4H-SiC (P63mc), Ga on Si's site next to Ti on Si's site, 4H polytype, charge 0, spin 1/2, on the hexagonal site of Si and the quasi-cubic site of Si, about Cs symmetry, nucleus: Si with 4 C at 1.86 to 1.89 Å, 1.86 Å from the atom with the most spin, mean of 2 alike
functional: r²SCAN on HSE06 geometries
remark: probably depends on the cell's size; the isotropic part lacks core polarization
isotropic ²⁹Si hyperfine parameter A_iso: 9.21 MHz
²⁹Si anisotropic hyperfine parameter b (with A∥ = a + 2b): 0.19 MHz

diamond cubic Si (Fd-3m, cubic), nearest-neighbor Au_Si–Se_Si pair, charge +1, spin 1, about C3v symmetry, nucleus: Si with 3 Si at 2.33 to 2.34 Å and 1 Au at 2.40 Å, 2.4 Å from the atom with the most spin, mean of 3 alike
functional: r²SCAN on HSE06 geometries
remark: the ground state is unsure; the isotropic part lacks core polarization
isotropic ²⁹Si hyperfine parameter A_iso: -46.8 MHz
²⁹Si anisotropic hyperfine parameter b (with A∥ = a + 2b): -14.6 MHz